Simulation summary

crystal & space group & case & functional & result & observed \\
\hline
magnesium cadmium mercury telluride (MgCd$_2$HgTe$_4$) & Pm, no. 6 & silver-for-magnesium substitution (Ag$_\text{Mg}$), 1/4 substitution & hybrid DFT (HSE06) & calculated largest gap near E$_F$ 1.129 eV; calculated occupied-unoccupied gap 0.000 eV & - \\
LiNbO3-type lithium tantalate & - & sulfur-for-oxygen substitution (S$_\text{O}$), 1/24 substitution & hybrid DFT (HSE06) & calculated largest gap near E$_F$ 3.628 eV; calculated occupied-unoccupied gap 3.628 eV & undoped LiTaO3 (R3c): band gap 4.7 eV \\
ordered PbS$_{0.8}$Se$_{0.2}$ & I4/m, no. 87 & iodine-for-selenium substitution (I$_\text{Se}$), 1/4 substitution & DFT (PBEsol) & calculated largest gap near E$_F$ 0.227 eV; calculated occupied-unoccupied gap 0.000 eV & - \\
magnesium phosphide (MgP$_2$) & P4$_3$2$_1$2, no. 96 & antimony-for-phosphorus substitution (Sb$_\text{P}$) (site 1 of 2), 1/32 substitution & hybrid DFT (HSE06) & calculated largest gap near E$_F$ 1.922 eV; calculated occupied-unoccupied gap 1.922 eV & - \\
silver vanadium telluride (Ag$_3$VTe$_4$) & P$\bar{4}$3m, no. 215 & - & hybrid DFT (HSE06) & calculated largest gap near E$_F$ 1.410 eV; calculated occupied-unoccupied gap 1.410 eV & - \\
gallium telluride (Ga$_7$Te$_{10}$) & R32, no. 155 & lead-for-tellurium substitution (Pb$_\text{Te}$) (site 1 of 5), 1/20 substitution & evGW0@r2SCAN & calculated largest gap near E$_F$ 0.949 eV & - \\
copper(III) fluoride (CuF$_3$) & - & neutral vacancy on the copper sublattice (V$_\text{Cu}$) in a sheet, simulation box of 32 atoms & HISS & calculated largest gap near E$_F$ 3.011 eV; calculated occupied-unoccupied gap 3.011 eV; total magnetization of the cell 11 μB; maximum local spin moment 1.336 μB & - \\
ordered Mg$_{0.5}$Zn$_{0.5}$O & P$\bar{4}$2$_1$m, no. 113 & neutral vacancy on the oxygen sublattice (V$_\text{O}$) (next to 1 Mg and 3 Zn), simulation box of 32 atoms & hybrid DFT (HSE06) & calculated largest gap near E$_F$ 2.639 eV; calculated occupied-unoccupied gap 2.639 eV & Mg0.5Zn0.5O (alloy): band gap 4.5 eV (film, metastable solid solution) \\